Calculated properties

DFT (PBEsol) run on CsRbLiInH6 [P3m1], +0.8% biaxial strain in the (0001) plane (remark: without LO-TO splitting) finished: highest zone-center phonon frequency = 1324 cm⁻¹
DFT (PBEsol) run on Mo2PbCaO8 [I-4] finished: longitudinal speed of sound in a polycrystal = 4.559 km/s, transverse speed of sound in a polycrystal = 2.328 km/s, elastic Debye temperature = 323.9 K
PET-OMAD-S (machine-learned potential) run on Sn2AgSb [R3m] finished: lowest optical phonon at the zone centre (negative if imaginary) = 75.50 cm⁻¹
optB88-vdW run on In4B2As3Sb3 [P3m1] (remark: doubtful: it includes the strain energy of another functional's geometry) finished: formation energy = 0.34 eV per atom
PET-MAD-S 1.6 (machine-learned potential) run on Ca2AgCuP2 [P-6m2] finished: volume = 19.7 Å³ per atom
PBEsol+DMFT run on AlZn2Ru4Ge [P4/mmm] finished: largest lasting moment of a d shell in the paramagnet = 0.206 μB, largest instantaneous moment of a d shell = 1.443 μB, mass enhancement of the quasiparticles = 1.268
DFT (PBEsol) run on Ru5Nb [P-62m] (remark: without LO-TO splitting) finished: highest zone-center phonon frequency = 233 cm⁻¹
BEEF-vdW run on AuVTi2 [Ama2] (remark: doubtful: the average over energy may be far from the value at the Fermi level itself, and can even change the other way) finished: density of states within about 0.2 eV of the Fermi level = 0.898 states/eV per atom
DD-PBE0 run on Mg2BaS3 [P-3m1] finished: theoretical band gap = 2.78 eV
DFT (r2SCAN) run on Mn2FeMoO6 [R3] (remark: doubtful) finished: net magnetic moment = 1.00 μB per atom
MACE-MPA-0 (machine-learned potential) run on SnHgCu2S4 [I-42m], ε_biax = -0.75% in the (001) plane (remark: without LO-TO splitting) finished: highest zone-center phonon frequency = 318 cm⁻¹
DFT-LDA run on CaMgSe2 [R3m] finished: volume = 22.1 Å³ per atom